Simulation summary

HSE06 ΔSCF on r2SCAN+rVV10 geometries predicts that a surface Hf atom (bonded to 6 O, and to N of the adsorbate; 1.4 Å below the adsorbate-free surface's top heavy atom) beside intact adsorbed Zr(NMe2)4 on HfO₂ (amorphous, 6.7 surface OH per nm²) (adsorbate coverage of 0.84 per nm²) (remark: its lab check passed, but had no case like this; one small patch, and a learned potential made the glass; at best metastable, as a reacted form is lower; a bond of the surface opens; less sure for a transition metal in a compound) has a core-level Hf 4f7/2 binding-energy shift (relative to the substrate's own line) of 0.63 eV. PBE0-D3(BJ)//ωB97X-D3(BJ) predicts that the gas-phase dissociation TiCl2(NMe2) → TiCl2 + NMe2 (remark: not checked against measurements) has a bond dissociation energy at 0 K of 3.39 eV. LAK on r2SCAN geometries gives a Zn atom (bonded to 4 O at 1.89 to 2.32 Å) in amorphous In-Ga-Zn oxide (In:Ga:Zn = 1:1:4) (defect-free, quenched sample 4) (remark: such values missed their lab check; a learned potential made the glass) a quadrupole coupling C_Q of ⁶⁷Zn of 37.8 MHz. r2SCAN+rVV10 gives the reaction S-S + HF → S-F + H-S of one molecule with one S-S bond in a-GeS₂ (at one 2.06 Å bond picked for a low transition state, with the attacked S bonded to 2 S, and the leaving S to 1 S and 1 Ge at an angle of 96° to the bond) (remark: not checked against measurements; a learned potential made the glass) an energy of the molecule beside the bond before it reacts (relative to the free gas and the empty glass) of -0.36 eV. DD-r2SCAN predicts that a B_C-B_Si pair in 3C-carborundum (ground-state configuration in each charge state) (remark: not checked against measurements) has a transition level above valence band (+1/0) of 0.19 eV, a pressure coefficient of the transition level's height above the valence band (+1/0) of 4 meV/GPa and a pressure coefficient of the transition level's depth below the conduction band (+1/0) of -6 meV/GPa. DFT (r2SCAN) predicts that Sn on W's site in WO3 (P21/c) (remark: this charge state isn't settled) has a Bader charge of the Sn atom (defect charge +2) of 2.64 e, a Bader charge of the Sn atom (defect charge +1) of 2.68 e and a Bader charge of the Sn atom (defect charge -2) of 2.71 e. LAK on r2SCAN geometries predicts that an O atom (bonded to 3 Zn; 3.33 Å from the defect) at an O vacancy holding one H (charge +1; as H on metal; the missing O was bonded to 3 In and 1 Zn; nearest metals Zn at 2.1 Å, In at 2.1 Å, In at 2.6 Å, In at 3.1 Å and In at 3.2 Å) in amorphous ternary oxide containing indium and zinc in a mole ratio of 1 to 2 (remark: such values missed their lab check; a learned potential made the glass) has a quadrupole coupling C_Q of ¹⁷O of 4.71 MHz. RPBE//r2SCAN+rVV10 predicts that the reaction NH3(g) → NH2* + H* (dissociative adsorption; NH2 goes to the Ga atom and H to the N atom) at two bonded surface atoms (bare Ga and bare N) on clean Al0.5Ga0.5N(10-10) (1.27 nm² cell) (remark: not checked against measurements; one random arrangement of the alloy; the adsorbed state is at another site) has an adsorption energy before reaction (negative if bound) of -1.38 eV. LAK + Boltzmann transport with a constant mean free path predicts that HfOsSi (P-62m) (r2SCAN structure) (remark: not checked against measurements) has a transverse orbital magnetoresistance Δρ/ρ (averaged over three axes, with field times mean free path at 100 T nm) of 1.5 %, a transverse orbital magnetoresistance Δρ/ρ (averaged over three axes, with field times mean free path at 1000 T nm) of 52 %, a longitudinal orbital magnetoresistance Δρ/ρ (averaged over three axes, with field times mean free path at 100 T nm) of 0.72 % and a longitudinal orbital magnetoresistance Δρ/ρ (averaged over three axes, with field times mean free path at 1000 T nm) of 13 %. r2SCAN+rVV10 gives an inhibitor layer of benzenethiol (bound by PhSH → C6H5S* + ½ H2) on bare TiN(100) slab (supercell area of 1.78 nm²) (remark: this method missed its lab check on layers' densities and losses) a reaction energy per added molecule (from 0 to 0.6 per nm²) of -2.12 eV, a reaction energy per added molecule (from 0.6 to 1.1 per nm²) of -2.15 eV, a reaction energy per added molecule (from 1.1 to 1.7 per nm²) of -2.20 eV, a reaction energy per added molecule (from 1.7 to 2.2 per nm²) of -2.30 eV, a reaction energy per added molecule (from 2.2 to 2.8 per nm²) of -1.06 eV and a reaction energy per added molecule (from 2.8 to 3.4 per nm²) of -0.89 eV. r2SCAN+rVV10 on rescaled r2SCAN geometries predicts that vacancy-trapped oxygen in Zr (zirconium) (P6₃/mmc, hexagonal) (O coordinated by 5 Zr) (remark: not checked against measurements; a site further from the vacancy may bind it more) has a binding energy of interstitial O to the vacancy (positive if they attract, without zero-point energy) of -0.03 eV and a binding energy of interstitial O to the vacancy (positive if they attract, with zero-point energy from r2SCAN) of -0.02 eV. transition-state theory on ωB97M-V//r2SCAN+rVV10 gives (dimethylamino)trimethylsilane adsorbed on a-TiO₂ with an OH site density of 4.1 sites/nm² (supercell area of 1.46 nm²) (remark: not checked against measurements; one patch of a glass that a learned potential made) a Arrhenius activation energy of molecular desorption (250 °C) of 1.15 eV, a log10 of the rate constant of molecular desorption in s⁻¹ (150 °C) of 5.4, a log10 of the rate constant of molecular desorption in s⁻¹ (250 °C) of 8.1, a log10 of the rate constant of molecular desorption in s⁻¹ (350 °C) of 9.8 and a log10 of the rate constant of molecular desorption in s⁻¹ (450 °C) of 11.1. DFT (PBEsol) predicts that the Σ3 (111)[1-10] symmetric tilt grain boundary in bcc Mo (remark: not checked against measurements) has a work of separation of 4.73 J/m². r2SCAN+rVV10 gives a C atom (bonded to 3 H and S) of intact adsorbed MeSH on Al₂O₃ (amorphous, 7.2 surface OH per nm²) (adsorbate coverage of 0.90 per nm²) (remark: one small patch, and a learned potential made the glass; the surface is metastable, as it has a lower form) a bond length C-H of 1.09 Å, a bond length C-S of 1.82 Å and a height above the adsorbate-free surface's top heavy atom of 0.7 Å. r2SCAN+rVV10 on rescaled rev-vdW-DF2 geometries predicts that Si-terminated Mo₃Si(110) with one Mo atom 0.6 Å below the surface replaced by F (fluorine relaxes away from the ideal site) (remark: the same calculation in rev-vdW-DF2 missed its lab check on pure metals; metastable, as the impurity lies lower away from the site) has a substitution energy (F taken from gaseous HF minus ½ H2, Mo returned to solid Mo) of 1.63 eV and a segregation energy (from the like site 4.1 Å deep, negative if this site is favored) of -1.86 eV. DFT (PBEsol) predicts that wurtzite AlN with Zn on 16.7% of the cation sites and Zr on 16.7% of the cation sites ((0001) film at +3% biaxial strain, one quasi-random Al32Zn8Zr8N48 cell) (remark: not checked against measurements) has a longitudinal sound speed along c at open circuit of 7.75 km/s. RPBE//rev-vdW-DF2 predicts that the elementary step Si₃H₈* → SiH₃SiH₂SiH₂* + H* on the Si-terminated (011) surface of PtSi (axes b < a < c) (remark: not checked against measurements) has a reaction energy (each species adsorbed separately) of -1.36 eV. optB88-vdW//rev-vdW-DF2 predicts that the OH adlayer on the Si-terminated NiSi₂(111) surface (A = 1.15 nm²) (remark: not checked against measurements; the surface itself rearranges) has a mean formation energy per adsorbate (9.5 per nm², against H2O(g) and H2(g)) of -1.12 eV and a mean formation energy per adsorbate (11.3 per nm², against H2O(g) and H2(g)) of -1.10 eV. ωB97X-D3(BJ) predicts that gaseous NbOBr2⁻ (triplet, anion of: dibromooxoniobium) has a zero-point energy of 0.111 eV. LAK on r2SCAN geometries gives a Zn atom (bonded to 4 O; 3.98 Å from the defect) at interstitial H (charge -1; as a hydroxyl; nearest metals Ga at 2.4 Å, Ga at 2.5 Å, Zn at 2.5 Å, Ga at 2.8 Å and In at 2.8 Å) in amorphous InGaZnO₄ quenched at 3 K/ps (remark: such values missed their lab check; a learned potential made the glass; the structure isn't a minimum in HSE06; metals trap two of the electrons, and in HSE06 such forms are almost never as stable as charge +1; includes a lasting rearrangement of the glass) a quadrupole coupling C_Q of ⁶⁷Zn of -27.1 MHz. r2SCAN with half a core hole gives an O atom (neighbours Ga at 1.84 Å (which has 4 O), Ga at 1.84 Å (4 O), In at 2.20 Å (6 O)) in amorphous indium gallium zinc oxide with an atomic ratio of In:Ga:Zn = 4:2:3 (defect-free, melt-quenched sample 3, broadened by 1 eV, energy scale aligned to the experimental peak of ZnO) (remark: not checked against measurements; a learned potential made the glass) a peak cross-section of the O K-edge absorption (1st of 3 peaks) of 1.18 Mb, a peak cross-section of the O K-edge absorption (2nd of 3 peaks) of 1.28 Mb and a peak cross-section of the O K-edge absorption (3rd of 3 peaks) of 0.41 Mb. r2SCAN-D4//ωB97X-D3(BJ) gives the gas-phase ion-pair formation e⁻ + IrCp(SMe2) → IrCp⁻ + Me2S⁺ + e⁻ (remark: not checked against measurements; a ground state's spin is unsure) a thermochemical threshold energy at 0 K of 9.45 eV. ωB97M-V//ωB97X-D3(BJ) predicts that the gas-phase dissociation Ru(chd)(CO)3⁻ (rearranged) → Ru(CO)3⁻ + chd (chd: 1,3-cyclohexadiene) (remark: not checked against measurements) has a dissociation energy at 0 K of 1.49 eV. DFT (r2SCAN) predicts that interstitial O₂ in a-InGaZnO with In:Ga:Zn = 5:1:3 (charge -2, as a peroxide ion, with O bonded to In at 2.14 Å, In at 2.20 Å, and O bonded to Zn at 1.97 Å, Zn at 2.06 Å, In at 2.59 Å) (remark: a learned potential made the glass; in a larger cell the conduction band may take its electrons) has a O-O bond length of 1.488 Å, a highest harmonic wavenumber of the defect's atoms, with the host held of 884 cm-1 and a mean Bader charge of that O of -0.71 e. r2SCAN+rVV10 gives Sc/Ta co-substituted Pca2₁ HfO₂ (Sc on 3.12% of cation sites, Ta on 3.12% of cation sites) (cell relaxed to zero stress, single Hf₃₀ScTaO₆₄ SQS, lowest-energy polarization inversion path found with no imposed uniformity, 32 f.u.) (remark: not checked against measurements) a switching barrier of 58.7 meV per formula unit. scalar-relativistic MP2 predicts that an isolated neutral Si–Hf atom pair (lowest potential curve found, separated-atom asymptote set to zero) (remark: not checked against measurements) has an interaction energy (0.25 Å apart) of 9487.3 eV, an interaction energy (0.3 Å apart) of 6011.9 eV, an interaction energy (0.5 Å apart) of 1439.1 eV, an interaction energy (0.6 Å apart) of 782.7 eV, an interaction energy (0.7 Å apart) of 458.5 eV and an interaction energy (0.8 Å apart) of 287.0 eV. transition-state theory on rev-vdW-DF2//r2SCAN+rVV10 gives tris(acetylacetonato)iridium adsorbed on a full inhibitor layer of (dimethylamino)trimethylsilane (bound by SiMe3(NMe2) + H* → SiC3H9* + C2H7N; 2.8 per nm²) on a-SiO₂ with an OH site density of 4.1 sites/nm² (1.45 nm² slab cell, gas phase at 10 Pa) (remark: not checked against measurements; crowded by its periodic images; one patch of a glass that a learned potential made; the slab has a lower form; with estimated vibrations) a log10 of the equilibrium fractional coverage by the intact molecule, ignoring reactions (250 °C) of -8.4. HSE06 on r2SCAN geometries gives a Ga atom (neighbours O at 1.86, 1.92, 1.93 and 2.07 Å; H at 1.62 Å; nearest metal Ga at 2.95 Å; 1.62 Å from the defect) at an O vacancy holding one H (charge +1; as H on metal; the missing O was bonded to 3 Ga; nearest metals Ga at 1.7 Å, Ga at 2.0 Å, Ga at 2.0 Å, Ga at 2.9 Å and Ga at 3.1 Å) in amorphous Ga₂O₃ (remark: such values missed their lab check; a learned potential made the glass) a quadrupole coupling C_Q of ⁷¹Ga of -13.6 MHz and a field-gradient asymmetry η of 0.45. hybrid DFT (HSE06) gives an O atom (bonded to 1 Si at 1.53 Å; 0.0 Å from the defect's centre; 3.4 Å into the amorphous SiO2 from the interface at the Si face (0001) of 4H-SiC) at an O dangling bond (backed by one Si) (charge -1; 3.4 Å into the amorphous SiO2 from the interface at the Si face (0001) of 4H-SiC) in a stack of 4H-SiC slab with SiO₂-covered polar surfaces (remark: one small model of the interface) an intrinsic-atomic-orbital (IAO) charge of O (ground state) of -1.03 e. optB88-vdW//r2SCAN+rVV10 gives the reaction [C4H9O]* + Ru(tmm)(CO)3 → [C4H9O]Ru(tmm)(CO)2* + CO (Ru(tmm)(CO)3 = tricarbonyl(trimethylenemethane)ruthenium) at a full inhibitor layer of butanal (bound by butanal + H* → C4H9O*; 3.0 per nm²) on hydroxylated monoclinic ZrO2(-111), with 4.5 bridging OH per nm² (1.33 nm² cell) (remark: not checked against measurements) a reaction energy (from the separated reactants to the adsorbed products) of 1.32 eV. ωB97M-V//ωB97X-D3(BJ) predicts that gaseous MoHF4⁻ (anion of: tetrafluorohydridomolybdenum) has a ground-state spin multiplicity of 3. r2SCAN+rVV10 predicts that TiO₂ (anatase, 8 f.u.) with Zn on 1 of the Ti sites and F on 2 of the O sites (stress-free P-42m cell, most stable atomic arrangement found, axes from the ideal anatase unit cell (a ≤ b)) (remark: this method missed its lab check) has a soft-mode frequency along a of 68 cm-1, a soft-mode frequency along b of 68 cm-1, a soft-mode frequency along c of 300 cm-1, a soft-mode share of the ionic permittivity along a of 0.14, a soft-mode share of the ionic permittivity along b of 0.14 and a soft-mode share of the ionic permittivity along c of 0.29.